Relaxed structures from a DFT study of Al substituting for Mo at the coincidence interface of tetragonal MoSi2(110) with N-terminated TiN(111)

They can include metastable forms and reference structures, such as a clean host or a free molecule. Learned potentials proposed many of the starting structures, and made any amorphous part.

A periodic cell (AlMo25N36Si52Ti27), relaxed in r2SCAN with the first 30 atoms held:
141
Lattice="9.0347 0 0 4.4959 7.8367 0 1.022 0.5919 23.6454" pbc="T T T"
Ti 1.481 0.875 19.153
Ti 4.508 0.895 19.246
Ti 7.517 0.874 19.198
Ti 2.994 3.488 19.2
Ti 5.972 3.499 19.177
Ti 9.009 3.476 19.153
Ti 4.486 6.066 19.177
Ti 10.533 6.091 19.246
Ti 7.482 6.087 19.255
N 4.514 2.606 20.216
N 9.011 5.101 20.225
N 6.029 5.245 20.211
N 12.02 5.245 20.216
N 7.388 7.903 20.225
N 10.524 2.616 20.314
N 10.594 7.89 20.313
N 7.52 2.629 20.369
N 13.536 7.84 20.369
Mo 9.047 1.76 21.849
Si 6.799 3.035 22.034
Si 11.227 3.023 22.005
Si 9.047 4.551 21.963
Si 13.53 7.013 22.034
Si 6.929 8.209 21.963
Si 11.17 8.223 22.036
Mo 4.515 1.828 22.251
Mo 6.718 5.645 22.257
Mo 11.346 5.633 22.251
Si 4.536 4.381 22.397
Si 8.975 6.952 22.472
Si 6.91 0.498 0.717
Si 9.098 1.767 0.658
Mo 6.876 3.079 0.741
Mo 4.593 7.022 0.744
Si 2.353 0.511 0.769
Si 4.617 1.78 0.775
Mo 2.336 3.084 0.815
Si 4.632 4.412 0.824
Si 9.147 4.379 0.767
Si 11.374 5.712 0.776
Mo 9.142 7.026 0.816
Si 6.838 5.689 0.862
Mo 3.489 1.108 3.039
Mo 8.005 1.114 3.017
Si 5.764 2.424 3.016
Si 10.262 2.42 3.033
Si 3.453 3.709 3.04
Si 7.985 3.707 3.026
Mo 5.732 5.029 3.041
Mo 10.249 5.035 3.039
Si 8.011 6.349 3.046
Si 12.524 6.354 3.018
Si 5.707 7.643 3.027
Si 10.246 7.644 3.053
Si 2.365 0.443 5.3
Si 6.901 0.452 5.301
Si 4.602 1.737 5.296
Si 9.119 1.735 5.304
Mo 2.347 3.045 5.288
Mo 6.871 3.043 5.293
Si 4.612 4.358 5.302
Si 9.132 4.356 5.296
Si 6.846 5.654 5.294
Si 11.369 5.654 5.295
Mo 4.595 6.975 5.292
Mo 9.119 6.969 5.283
Mo 3.476 1.064 7.534
Mo 5.723 4.99 7.529
Mo 10.247 4.974 7.523
Si 7.982 6.284 7.529
Si 10.239 7.596 7.525
Mo 8.014 1.07 7.608
Si 5.739 2.386 7.585
Si 10.258 2.368 7.597
Si 3.46 3.663 7.564
Si 7.986 3.678 7.582
Si 12.514 6.291 7.576
Si 5.72 7.599 7.598
Si 4.591 4.339 9.749
Mo 9.128 6.901 9.673
Si 2.451 0.323 9.841
Si 6.848 0.352 9.753
Si 4.592 1.653 9.808
Mo 2.397 3.045 9.787
Mo 6.788 3.029 9.792
Si 9.146 4.352 9.84
Si 6.891 5.603 9.784
Si 11.321 5.601 9.807
Mo 4.618 6.878 9.821
Si 9.094 1.85 10.046
Mo 1.428 0.953 12.015
Al 7.527 1.018 12.018
Si 2.999 3.51 12.138
Si 6.071 3.506 12.144
Si 4.524 6.097 12.126
Si 9.137 6.982 12.105
N 4.531 2.84 12.986
N 5.882 5.169 12.993
N 12.209 5.167 12.962
N 7.347 2.655 13.133
N 10.712 2.761 13.113
N 13.424 7.726 13.055
N 7.661 7.835 13.066
N 10.514 7.882 13.063
N 9.06 5.466 13.187
Ti 9.124 1.828 14.169
Ti 7.629 4.465 14.238
Ti 10.469 4.468 14.228
Ti 6.069 7.07 14.213
Ti 3.059 1.714 14.266
Ti 11.966 7.012 14.342
Ti 5.964 1.728 14.367
Ti 4.511 4.388 14.457
Ti 8.978 7.048 14.519
N 9.035 3.537 15.442
N 1.509 0.91 15.474
N 7.533 0.912 15.476
N 3.009 3.522 15.52
N 6.021 3.522 15.519
N 4.512 6.139 15.508
N 7.488 6.123 15.53
N 10.539 6.126 15.541
N 4.511 0.938 15.585
Ti 7.514 2.645 16.677
Ti 10.531 2.672 16.654
Ti 6.023 5.273 16.714
Ti 9.048 5.266 16.736
Ti 7.523 7.876 16.743
Ti 13.509 7.858 16.677
Ti 4.502 2.628 16.751
Ti 12.023 5.263 16.751
Ti 10.507 7.865 16.769
N 2.981 1.769 17.94
N 9.018 1.76 17.927
N 7.522 4.362 17.923
N 10.52 4.357 17.94
N 5.989 6.997 17.931
N 6.036 1.767 17.954
N 4.502 4.375 17.965
N 9.005 6.989 17.996
N 12.035 7 17.956

A periodic cell (AlMo25N36Si52Ti27), relaxed in r2SCAN with the first 30 atoms held:
141
Lattice="9.0347 0 0 4.4959 7.8367 0 1.022 0.5919 23.6454" pbc="T T T"
Ti 1.481 0.875 19.153
Ti 4.508 0.895 19.246
Ti 7.517 0.874 19.198
Ti 2.994 3.488 19.2
Ti 5.972 3.499 19.177
Ti 9.009 3.476 19.153
Ti 4.486 6.066 19.177
Ti 10.533 6.091 19.246
Ti 7.482 6.087 19.255
N 4.514 2.606 20.216
N 9.011 5.101 20.225
N 6.029 5.245 20.211
N 12.02 5.245 20.216
N 7.388 7.903 20.225
N 10.524 2.616 20.314
N 10.594 7.89 20.313
N 7.52 2.629 20.369
N 13.536 7.84 20.369
Mo 9.047 1.76 21.849
Si 6.799 3.035 22.034
Si 11.227 3.023 22.005
Si 9.047 4.551 21.963
Si 13.53 7.013 22.034
Si 6.929 8.209 21.963
Si 11.17 8.223 22.036
Mo 4.515 1.828 22.251
Mo 6.718 5.645 22.257
Mo 11.346 5.633 22.251
Si 4.536 4.381 22.397
Si 8.975 6.952 22.472
Si 6.902 0.511 0.721
Si 9.091 1.78 0.66
Mo 6.869 3.092 0.749
Si 2.348 0.524 0.77
Si 4.609 1.792 0.775
Mo 2.331 3.097 0.821
Si 4.626 4.427 0.825
Si 9.142 4.394 0.769
Si 11.367 5.724 0.776
Mo 4.585 7.036 0.751
Mo 9.134 7.038 0.824
Si 6.831 5.703 0.864
Mo 7.989 1.136 3.03
Si 5.751 2.447 3.013
Si 10.249 2.445 3.034
Si 3.44 3.734 3.043
Si 7.973 3.733 3.025
Si 12.509 6.379 3.018
Si 5.693 7.666 3.028
Mo 3.473 1.136 3.051
Mo 5.721 5.055 3.05
Mo 10.239 5.057 3.051
Si 8.003 6.377 3.062
Si 10.229 7.666 3.062
Si 2.349 0.478 5.296
Si 6.864 0.477 5.327
Si 4.584 1.767 5.294
Si 9.095 1.769 5.296
Mo 2.325 3.084 5.32
Mo 6.849 3.081 5.288
Si 4.592 4.398 5.297
Si 9.117 4.404 5.294
Si 6.837 5.698 5.316
Si 11.345 5.699 5.298
Mo 4.576 7.007 5.296
Mo 9.097 7.005 5.319
Si 5.717 2.416 7.543
Si 7.944 3.727 7.517
Mo 5.704 5.032 7.53
Mo 3.456 1.11 7.574
Mo 7.992 1.124 7.57
Si 10.217 2.41 7.602
Si 3.432 3.723 7.573
Mo 10.217 5.041 7.581
Si 12.472 6.346 7.566
Si 7.995 6.361 7.624
Si 5.695 7.631 7.551
Si 10.191 7.631 7.719
Si 4.559 4.348 9.738
Si 9.036 4.366 9.682
Si 2.407 0.378 9.77
Si 6.892 0.47 9.795
Si 4.587 1.72 9.783
Mo 2.33 3.081 9.796
Mo 6.802 3.117 9.761
Si 6.785 5.653 9.752
Mo 4.588 6.904 9.784
Si 9.022 1.689 9.925
Si 11.343 5.68 9.887
Si 9.465 5.949 11.434
Mo 1.391 0.96 11.925
Mo 9.052 3.318 11.896
Al 4.532 0.736 12.041
Si 3.024 3.515 12.115
Si 6.112 3.504 12.119
Si 4.541 6.121 12.147
N 4.552 2.696 12.866
N 5.89 5.13 12.97
N 12.247 5.123 12.965
N 9.109 5.259 13.038
N 7.389 2.73 13.125
N 10.744 2.745 13.106
N 13.549 7.649 13.109
N 7.564 7.961 13.12
N 10.445 7.932 13.176
Ti 9.036 1.753 14.14
Ti 11.912 7.079 14.21
Ti 6.077 1.735 14.347
Ti 7.606 4.441 14.283
Ti 6.12 7.034 14.274
Ti 8.973 6.987 14.312
Ti 3.003 1.749 14.414
Ti 10.547 4.418 14.361
Ti 4.529 4.387 14.463
N 1.496 0.894 15.476
N 4.526 0.903 15.532
N 7.549 0.891 15.458
N 3.018 3.518 15.539
N 6.039 3.52 15.522
N 9.04 3.492 15.457
N 4.516 6.104 15.505
N 7.522 6.118 15.524
N 10.54 6.137 15.493
Ti 7.528 2.626 16.69
Ti 10.541 2.642 16.685
Ti 6.055 5.25 16.722
Ti 12.047 5.234 16.748
Ti 9.031 5.28 16.711
Ti 7.538 7.832 16.735
Ti 10.501 7.831 16.729
Ti 13.518 7.843 16.673
Ti 4.507 2.65 16.763
N 6.04 1.748 17.945
N 9.019 1.741 17.935
N 2.997 1.752 17.94
N 7.532 4.359 17.928
N 10.522 4.365 17.935
N 5.997 6.991 17.926
N 12.031 6.998 17.943
N 4.508 4.371 17.97
N 9.019 6.979 17.989

A periodic cell (AlMo25N36Si52Ti27), relaxed in r2SCAN with the first 30 atoms held:
141
Lattice="9.0347 0 0 4.4959 7.8367 0 1.022 0.5919 23.6454" pbc="T T T"
Ti 1.481 0.875 19.153
Ti 4.508 0.895 19.246
Ti 7.517 0.874 19.198
Ti 2.994 3.488 19.2
Ti 5.972 3.499 19.177
Ti 9.009 3.476 19.153
Ti 4.486 6.066 19.177
Ti 10.533 6.091 19.246
Ti 7.482 6.087 19.255
N 4.514 2.606 20.216
N 9.011 5.101 20.225
N 6.029 5.245 20.211
N 12.02 5.245 20.216
N 7.388 7.903 20.225
N 10.524 2.616 20.314
N 10.594 7.89 20.313
N 7.52 2.629 20.369
N 13.536 7.84 20.369
Mo 9.047 1.76 21.849
Si 6.799 3.035 22.034
Si 11.227 3.023 22.005
Si 9.047 4.551 21.963
Si 13.53 7.013 22.034
Si 6.929 8.209 21.963
Si 11.17 8.223 22.036
Mo 4.515 1.828 22.251
Mo 6.718 5.645 22.257
Mo 11.346 5.633 22.251
Si 4.536 4.381 22.397
Si 8.975 6.952 22.472
Si 6.897 0.516 0.709
Si 9.086 1.784 0.65
Mo 6.864 3.097 0.747
Mo 4.581 7.04 0.747
Si 2.344 0.528 0.764
Si 4.606 1.796 0.771
Mo 2.326 3.102 0.815
Si 4.622 4.431 0.819
Si 9.138 4.398 0.764
Si 11.363 5.729 0.771
Mo 9.131 7.042 0.819
Si 6.826 5.707 0.859
Mo 3.467 1.139 3.044
Mo 7.983 1.145 3.021
Si 5.744 2.456 3.012
Si 10.242 2.453 3.02
Si 3.432 3.742 3.023
Si 7.963 3.74 3.019
Mo 5.712 5.062 3.045
Mo 10.227 5.067 3.044
Si 7.991 6.382 3.047
Si 12.502 6.387 3.012
Si 5.686 7.673 3.019
Si 10.222 7.675 3.047
Si 2.334 0.487 5.285
Si 6.871 0.501 5.291
Si 4.575 1.787 5.288
Si 9.078 1.779 5.278
Mo 2.318 3.096 5.29
Mo 6.839 3.088 5.292
Si 4.585 4.409 5.283
Si 9.098 4.408 5.285
Si 6.805 5.695 5.311
Si 11.34 5.706 5.288
Mo 4.561 7.022 5.292
Mo 9.087 7.017 5.306
Mo 3.432 1.138 7.545
Si 10.22 2.44 7.469
Si 3.441 3.747 7.526
Mo 5.68 5.043 7.531
Mo 10.208 5.036 7.546
Si 7.934 6.349 7.518
Si 10.218 7.671 7.532
Mo 7.997 1.152 7.596
Si 5.69 2.446 7.575
Si 7.944 3.738 7.586
Si 12.466 6.344 7.575
Si 5.675 7.656 7.586
Al 2.277 3.073 9.743
Mo 9.069 7.006 9.677
Si 2.384 0.337 9.81
Si 6.748 0.429 9.825
Mo 6.762 3.124 9.794
Si 8.991 4.526 9.811
Si 6.792 5.687 9.757
Mo 4.555 6.937 9.794
Si 4.578 1.71 9.858
Si 11.275 5.746 9.859
Si 8.727 1.575 10.127
Si 4.553 4.39 10.06
Mo 1.32 1.045 11.951
Mo 9.078 3.25 11.95
Si 3.37 3.705 12.103
Si 9.071 7.006 12.137
Si 6.109 3.545 12.161
Si 4.594 6.161 12.161
N 11.013 2.899 12.829
N 4.645 2.827 13.023
N 5.935 5.191 13.019
N 12.278 5.248 13.023
N 7.411 2.755 13.139
N 9.053 5.364 13.087
N 13.592 7.683 13.14
N 7.637 7.809 13.086
N 10.394 7.773 13.187
Ti 3.026 1.722 14.233
Ti 6.025 1.665 14.225
Ti 10.513 4.392 14.234
Ti 11.958 7.021 14.226
Ti 8.98 1.722 14.268
Ti 7.636 4.458 14.292
Ti 6.147 7.031 14.292
Ti 4.564 4.396 14.507
Ti 9.027 6.98 14.557
N 1.519 0.899 15.469
N 4.532 0.931 15.531
N 7.515 0.873 15.46
N 3.022 3.503 15.501
N 6.043 3.511 15.539
N 9.05 3.495 15.47
N 4.531 6.12 15.539
N 10.577 6.093 15.532
N 7.507 6.101 15.573
Ti 4.515 2.606 16.744
Ti 7.514 2.626 16.679
Ti 10.564 2.639 16.651
Ti 9.039 5.232 16.737
Ti 12.021 5.245 16.744
Ti 13.53 7.836 16.68
Ti 7.515 7.863 16.737
Ti 6.067 5.268 16.752
Ti 10.538 7.857 16.765
N 9.023 1.747 17.93
N 2.994 1.764 17.94
N 7.526 4.349 17.942
N 10.534 4.344 17.94
N 5.997 6.99 17.942
N 6.039 1.751 17.952
N 4.505 4.362 17.964
N 9.026 6.981 17.989
N 12.038 6.992 17.952

A periodic cell (AlMo25N36Si52Ti27), relaxed in r2SCAN with the first 30 atoms held:
141
Lattice="9.0347 0 0 4.4959 7.8367 0 1.022 0.5919 23.6454" pbc="T T T"
Ti 1.481 0.875 19.153
Ti 4.508 0.895 19.246
Ti 7.517 0.874 19.198
Ti 2.994 3.488 19.2
Ti 5.972 3.499 19.177
Ti 9.009 3.476 19.153
Ti 4.486 6.066 19.177
Ti 10.533 6.091 19.246
Ti 7.482 6.087 19.255
N 4.514 2.606 20.216
N 9.011 5.101 20.225
N 6.029 5.245 20.211
N 12.02 5.245 20.216
N 7.388 7.903 20.225
N 10.524 2.616 20.314
N 10.594 7.89 20.313
N 7.52 2.629 20.369
N 13.536 7.84 20.369
Mo 9.047 1.76 21.849
Si 6.799 3.035 22.034
Si 11.227 3.023 22.005
Si 9.047 4.551 21.963
Si 13.53 7.013 22.034
Si 6.929 8.209 21.963
Si 11.17 8.223 22.036
Mo 4.515 1.828 22.251
Mo 6.718 5.645 22.257
Mo 11.346 5.633 22.251
Si 4.536 4.381 22.397
Si 8.975 6.952 22.472
Si 6.92 0.521 0.714
Si 9.109 1.789 0.66
Mo 6.886 3.102 0.74
Mo 4.603 7.044 0.741
Si 2.363 0.532 0.77
Si 4.626 1.8 0.771
Mo 2.346 3.106 0.817
Si 4.639 4.433 0.823
Si 9.157 4.4 0.768
Si 11.384 5.734 0.771
Mo 9.151 7.046 0.812
Si 6.846 5.711 0.863
Mo 3.508 1.148 3.038
Mo 8.024 1.155 3.014
Si 5.782 2.464 3.014
Si 10.281 2.461 3.037
Si 3.471 3.749 3.038
Si 8.003 3.748 3.023
Mo 5.75 5.069 3.039
Mo 10.268 5.077 3.037
Si 8.03 6.391 3.047
Si 12.543 6.395 3.014
Si 5.726 7.683 3.025
Si 10.264 7.685 3.046
Si 2.392 0.506 5.301
Si 6.925 0.51 5.296
Si 4.627 1.798 5.295
Si 9.143 1.794 5.306
Mo 2.372 3.105 5.287
Mo 6.894 3.105 5.286
Si 4.637 4.418 5.303
Si 9.161 4.418 5.292
Si 6.872 5.715 5.29
Si 11.398 5.717 5.282
Mo 4.624 7.031 5.287
Mo 9.146 7.031 5.285
Mo 3.509 1.15 7.544
Mo 5.76 5.06 7.526
Mo 10.287 5.058 7.519
Si 8.021 6.373 7.526
Si 10.292 7.688 7.542
Mo 8.043 1.153 7.579
Si 10.284 2.447 7.6
Si 5.779 2.462 7.578
Si 3.486 3.744 7.568
Si 8.015 3.754 7.559
Si 12.549 6.374 7.571
Si 5.751 7.673 7.594
Si 4.631 4.414 9.745
Si 9.171 4.484 9.726
Mo 9.17 7.018 9.671
Si 2.487 0.417 9.844
Si 4.648 1.748 9.816
Mo 2.413 3.133 9.812
Mo 6.868 3.164 9.808
Si 6.917 5.72 9.775
Si 11.38 5.731 9.807
Mo 4.652 6.947 9.802
Si 6.902 0.491 9.87
Si 9.031 1.729 10.05
Mo 1.418 0.954 12.024
Al 8.924 3.475 12.005
Si 3.023 3.543 12.138
Si 4.535 6.141 12.137
Si 9.105 6.914 12.101
Si 6.073 3.51 12.156
N 4.523 2.82 12.97
N 5.864 5.156 13.014
N 12.206 5.168 12.966
N 7.428 2.796 13.142
N 10.601 2.823 13.055
N 9.004 5.251 13.058
N 13.524 7.66 13.12
N 7.608 7.753 13.067
N 10.362 7.728 13.185
Ti 6.005 1.638 14.236
Ti 2.975 1.684 14.208
Ti 9.026 1.67 14.172
Ti 11.922 7.007 14.229
Ti 10.484 4.427 14.346
Ti 6.085 6.984 14.276
Ti 7.529 4.449 14.379
Ti 4.497 4.37 14.46
Ti 8.943 6.997 14.515
N 7.503 0.869 15.441
N 1.492 0.881 15.476
N 4.499 0.912 15.531
N 2.987 3.484 15.509
N 6 3.487 15.521
N 9.011 3.49 15.482
N 4.487 6.101 15.525
N 10.525 6.106 15.541
N 7.471 6.103 15.586
Ti 4.487 2.617 16.72
Ti 7.493 2.612 16.679
Ti 10.528 2.639 16.669
Ti 6.019 5.253 16.747
Ti 7.497 7.834 16.745
Ti 10.519 7.826 16.747
Ti 13.483 7.841 16.664
Ti 12.008 5.237 16.754
Ti 9.005 5.259 16.76
N 6.024 1.745 17.941
N 9.005 1.738 17.929
N 2.98 1.757 17.935
N 7.508 4.342 17.939
N 10.517 4.344 17.943
N 5.978 6.992 17.938
N 4.489 4.353 17.965
N 9.003 6.986 17.997
N 12.024 6.992 17.954

A slab (AlMo25N36Si52Ti27), relaxed in r2SCAN with the first 30 atoms held:
141
Lattice="9.0347 0 0 4.4959 7.8367 0 0 0 35.65" pbc="T T F"
Ti 1.481 0.875 12.351
Ti 4.508 0.895 12.445
Ti 7.517 0.874 12.396
Ti 2.994 3.488 12.399
Ti 5.972 3.499 12.375
Ti 9.009 3.476 12.351
Ti 4.486 6.066 12.375
Ti 10.533 6.091 12.445
Ti 7.482 6.087 12.453
N 2.892 0.066 13.424
N 4.514 2.606 13.414
N 9.011 5.101 13.424
N 6.029 5.245 13.409
N 12.02 5.245 13.414
N 6.098 0.053 13.511
N 10.524 2.616 13.512
N 0.005 0.003 13.567
N 7.52 2.629 13.567
Mo 9.047 1.76 15.047
Si 2.433 0.372 15.161
Si 6.674 0.386 15.235
Si 2.192 3.023 15.203
Si 6.799 3.035 15.232
Si 9.047 4.551 15.161
Si 4.495 7.013 15.232
Mo 4.515 1.828 15.449
Mo 11.346 5.633 15.449
Mo 6.718 5.645 15.455
Si 4.536 4.381 15.595
Si 8.975 6.952 15.67
N 2.998 0.001 6.501
N 6.01 0.002 6.505
N 9.02 0.001 6.502
N 4.497 2.613 6.504
N 7.507 2.613 6.502
N 10.519 2.613 6.5
N 5.995 5.226 6.502
N 9.007 5.226 6.501
N 12.018 5.227 6.504
Ti 2.991 1.741 7.242
Ti 6 1.741 7.247
Ti 9.014 1.741 7.234
Ti 4.49 4.354 7.247
Ti 7.501 4.354 7.242
Ti 10.512 4.355 7.242
Ti 5.989 6.966 7.242
Ti 9 6.966 7.247
Ti 12.01 6.965 7.247
N 1.497 0.873 8.787
N 4.506 0.868 8.789
N 7.514 0.873 8.792
N 2.989 3.485 8.783
N 6.004 3.486 8.78
N 9.016 3.49 8.787
N 4.491 6.099 8.78
N 7.51 6.103 8.783
N 10.509 6.103 8.789
Ti 3.012 0.008 9.9
Ti 6.017 0.006 9.921
Ti 9.022 0 9.893
Ti 4.508 2.617 9.909
Ti 7.507 2.615 9.893
Ti 10.533 2.622 9.878
Ti 6.01 5.234 9.899
Ti 9.019 5.235 9.9
Ti 12.027 5.234 9.909
N 2.994 1.748 11.124
N 6.013 1.745 11.139
N 9.014 1.741 11.129
N 7.511 4.358 11.121
N 10.519 4.354 11.124
N 5.997 6.973 11.121
N 12.019 6.974 11.139
N 4.494 4.357 11.151
N 9.01 6.972 11.154
Si 10.125 2.385 17.5
Si 3.378 1.129 17.615
Si 7.934 1.116 17.559
Si 5.643 2.396 17.616
Mo 7.9 3.698 17.589
Si 10.174 4.994 17.615
Si 12.4 6.328 17.616
Mo 5.618 7.639 17.588
Mo 3.366 3.702 17.666
Si 5.654 5.028 17.669
Si 7.862 6.307 17.709
Mo 10.165 7.642 17.659
Si 2.24 0.445 19.868
Si 6.777 0.446 19.894
Mo 4.518 1.747 19.891
Mo 9.034 1.752 19.867
Si 2.256 3.061 19.88
Si 6.792 3.064 19.859
Si 9.015 4.349 19.871
Si 4.484 4.351 19.888
Mo 6.76 5.67 19.892
Mo 11.276 5.675 19.888
Si 4.515 6.991 19.857
Si 9.038 6.988 19.897
Si 3.395 1.104 22.134
Si 7.923 1.11 22.138
Si 5.636 2.405 22.139
Si 10.148 2.399 22.14
Mo 3.375 3.719 22.148
Mo 7.897 3.714 22.137
Si 10.162 5.023 22.148
Si 12.4 6.316 22.134
Mo 5.627 7.626 22.136
Mo 10.153 7.624 22.147
Si 5.643 5.021 22.164
Si 7.878 6.315 22.157
Si 2.252 0.437 24.397
Si 6.781 0.453 24.395
Mo 4.513 1.76 24.366
Mo 9.036 1.755 24.392
Si 2.256 3.05 24.425
Si 6.781 3.062 24.425
Si 9 4.343 24.417
Si 4.499 4.362 24.441
Mo 6.771 5.653 24.416
Mo 11.282 5.659 24.43
Si 4.514 6.969 24.403
Si 9.023 6.984 24.408
Si 3.409 1.131 26.622
Si 7.92 1.135 26.648
Si 5.602 2.402 26.624
Mo 3.369 3.666 26.637
Si 10.086 5.1 26.572
Mo 5.611 7.606 26.553
Mo 10.135 7.689 26.574
Si 10.203 2.282 26.744
Mo 7.907 3.717 26.662
Si 12.389 6.448 26.711
Si 7.851 6.463 26.731
Si 5.648 4.953 26.755
Mo 10.172 3.835 28.643
Si 3.45 5.096 28.685
Si 7.874 5.123 28.724
Si 10.258 6.343 28.669
Si 5.69 6.34 28.863
Al 0.947 1.099 28.976

A slab (AlMo25N36Si52Ti27, net moment 0.7 μB), relaxed in r2SCAN with the first 30 atoms held:
141
Lattice="9.0347 0 0 4.4959 7.8367 0 0 0 35.65" pbc="T T F"
Ti 1.481 0.875 12.351
Ti 4.508 0.895 12.445
Ti 7.517 0.874 12.396
Ti 2.994 3.488 12.399
Ti 5.972 3.499 12.375
Ti 9.009 3.476 12.351
Ti 4.486 6.066 12.375
Ti 10.533 6.091 12.445
Ti 7.482 6.087 12.453
N 2.892 0.066 13.424
N 4.514 2.606 13.414
N 9.011 5.101 13.424
N 6.029 5.245 13.409
N 12.02 5.245 13.414
N 6.098 0.053 13.511
N 10.524 2.616 13.512
N 0.005 0.003 13.567
N 7.52 2.629 13.567
Mo 9.047 1.76 15.047
Si 2.433 0.372 15.161
Si 6.674 0.386 15.235
Si 2.192 3.023 15.203
Si 6.799 3.035 15.232
Si 9.047 4.551 15.161
Si 4.495 7.013 15.232
Mo 4.515 1.828 15.449
Mo 11.346 5.633 15.449
Mo 6.718 5.645 15.455
Si 4.536 4.381 15.595
Si 8.975 6.952 15.67
Al 7.506 0.868 5.441
N 6.107 0.058 6.42
N 8.921 0.063 6.417
N 7.512 2.497 6.417
N 4.508 2.606 6.529
N 10.51 2.608 6.524
N 6.002 5.23 6.47
N 9.004 5.227 6.468
N 12.018 5.24 6.529
N 7.493 7.835 6.468
Ti 7.502 4.343 7.215
Ti 5.979 6.972 7.215
Ti 9.009 6.972 7.213
Ti 2.992 1.736 7.277
Ti 4.496 4.358 7.278
Ti 10.508 4.358 7.277
Ti 9.094 1.788 7.43
Ti 5.919 1.789 7.454
Ti 12.011 6.87 7.454
N 1.491 0.864 8.74
N 4.509 0.857 8.74
N 6.015 3.488 8.731
N 9.005 3.489 8.74
N 4.498 6.108 8.731
N 7.51 6.103 8.717
N 10.501 6.111 8.74
N 7.512 0.872 8.826
N 2.991 3.486 8.774
Ti 3.015 0.01 9.891
Ti 9.017 0.009 9.946
Ti 1.509 2.627 9.929
Ti 4.489 2.631 9.944
Ti 7.513 2.606 9.946
Ti 2.995 5.211 9.944
Ti 5.998 5.228 9.887
Ti 9.023 5.237 9.89
Ti 6.024 0.01 9.97
N 2.995 1.737 11.132
N 9.017 1.743 11.141
N 7.511 4.367 11.116
N 10.511 4.359 11.132
N 6.004 6.968 11.116
N 9.005 6.969 11.146
N 6.008 1.746 11.15
N 4.501 4.361 11.159
N 12.018 6.969 11.15
Si 10.124 2.385 17.5
Si 3.378 1.129 17.615
Si 7.934 1.116 17.559
Si 5.642 2.396 17.615
Mo 7.9 3.699 17.588
Si 10.174 4.995 17.615
Si 12.401 6.329 17.616
Mo 5.619 7.639 17.589
Mo 3.365 3.703 17.667
Si 5.655 5.029 17.669
Si 7.863 6.308 17.709
Mo 10.166 7.642 17.659
Si 2.24 0.444 19.869
Si 6.775 0.445 19.893
Mo 4.515 1.746 19.891
Mo 9.031 1.753 19.867
Si 2.256 3.06 19.882
Si 6.788 3.062 19.855
Si 4.484 4.35 19.881
Si 9.014 4.348 19.868
Mo 6.761 5.668 19.891
Mo 11.277 5.676 19.89
Si 4.517 6.993 19.864
Si 9.038 6.989 19.901
Si 3.396 1.103 22.148
Si 7.915 1.105 22.13
Si 5.629 2.4 22.149
Si 10.149 2.392 22.139
Mo 3.379 3.711 22.145
Mo 7.896 3.71 22.135
Si 5.636 5.018 22.147
Si 10.168 5.029 22.135
Si 12.403 6.322 22.144
Mo 5.629 7.628 22.141
Si 7.877 6.319 22.16
Mo 10.148 7.634 22.151
Mo 9.035 1.724 24.393
Mo 4.513 1.751 24.413
Si 6.763 3.047 24.403
Si 2.3 3.081 24.391
Si 9.008 4.351 24.356
Mo 6.758 5.665 24.394
Mo 11.288 5.687 24.396
Si 4.519 6.971 24.403
Si 9.047 7.009 24.41
Si 2.26 0.433 24.454
Si 6.772 0.441 24.455
Si 4.508 4.366 24.471
Si 10.104 2.574 26.465
Mo 7.914 3.719 26.549
Si 7.927 6.222 26.527
Mo 3.336 3.763 26.622
Si 10.123 5.045 26.573
Si 7.946 1.101 26.735
Si 5.661 2.426 26.71
Si 12.472 6.335 26.689
Mo 10.133 7.598 26.661
Mo 5.668 7.662 26.659
Si 3.537 1.254 26.779
Si 5.626 5.006 26.906
Mo 1.688 1.531 28.469
Si 7.782 7.403 28.523
Si 11.097 5.762 28.597
Si 9.539 3.843 28.761
Si 7.314 5.009 28.784
